- monoclinic rubidium dichromate (space group P2$_1$/c): DFT-HSE06 computed direct gap E$_g$^dir 4.35 eV, computed energy gap including spin-orbit interaction 4.35 eV